First-principles data

We ran HSE06 on r2SCAN geometries on an O atom (bonded to 2 In and 1 Zn; to 2 In, 1 Ga and 1 Zn without the defect; 3.37 Å from the defect) at an O vacancy holding one H (charge +1; as H on metal; the missing O was bonded to 2 Ga and 1 Zn; nearest metals Ga at 1.8 Å, Ga at 2.1 Å, Zn at 2.7 Å, In at 3.6 Å and In at 3.9 Å) in InGaZnO4 in a low-density amorphous state at 5.24 g/cm³ (remark: such values missed their lab check; a learned potential made the glass) and found that its ¹⁷O quadrupolar coupling constant C_Q is 3.10 MHz.

We ran DFT-r2SCAN on an O atom (bonded to 4 In; 3.89 Å from the defect) at an O vacancy (charge 0; the missing O was bonded to 3 In and 1 Zn; nearest metals In at 1.7 Å, In at 1.9 Å, Zn at 2.2 Å, In at 2.7 Å and In at 3.5 Å) in amorphous mixed oxide of indium, gallium and zinc in the atomic proportions 5:1:3 (remark: such values missed their lab check; a learned potential made the glass) and found that its ¹⁷O quadrupolar coupling constant C_Q is 1.06 MHz and its η (EFG) is 0.47.

We ran HSE06 on r2SCAN geometries on an O atom (bonded to 3 Ga at 1.91 to 1.97 Å) in amorphous mixed oxide of indium, gallium and zinc in the atomic proportions 2:2:1 (pristine structure from quench run 5) (remark: such values missed their lab check; a learned potential made the glass) and found that its ¹⁷O quadrupolar coupling constant C_Q is 5.00 MHz.

When an O atom (bonded to 4 In at 2.12 to 2.27 Å) in amorphous In2O3 (defect-free, quenched sample 1) is calculated with LAK on r2SCAN geometries (remark: such values missed their lab check; a learned potential made the glass), the ¹⁷O quadrupolar coupling constant C_Q is 2.31 MHz.

When an O atom (bonded to 3 In and 1 Ga; 3.86 Å from the defect) at an O vacancy holding one H (charge +1; as H on metal; the missing O was bonded to 4 In; nearest metals In at 2.0 Å, In at 2.3 Å, In at 2.6 Å, In at 2.6 Å and In at 3.5 Å) in amorphous mixed oxide of indium, gallium and zinc in the atomic proportions 4:1:1 is calculated with HSE06 on r2SCAN geometries (remark: such values missed their lab check; a learned potential made the glass), the ¹⁷O quadrupolar coupling constant C_Q is -2.00 MHz.

When an O atom (bonded to 2 In, 1 Ga and 1 Zn; 3.00 Å from the defect) at interstitial H (charge +1; as a hydroxyl; nearest metals Zn at 2.4 Å, In at 2.4 Å, In at 2.7 Å, In at 2.8 Å and In at 3.0 Å) in amorphous mixed oxide of indium, gallium and zinc in the atomic proportions 4:2:3 is calculated with DFT-r2SCAN (remark: such values missed their lab check; a learned potential made the glass), the ¹⁷O quadrupolar coupling constant C_Q is -3.10 MHz and the η (EFG) is 0.49.

We ran LAK on r2SCAN geometries on an O atom (bonded to 4 In; 3.73 Å from the defect) at interstitial H (charge -1; as H on metal; nearest metals In at 1.8 Å, In at 2.0 Å, Ga at 2.8 Å, In at 3.0 Å and Ga at 3.7 Å) in amorphous In-Ga mixed oxide with a molar In-to-Ga ratio of 3:1 (remark: such values missed their lab check; a learned potential made the glass; usually not the lowest form at this charge) and found that its ¹⁷O quadrupolar coupling constant C_Q is -1.49 MHz.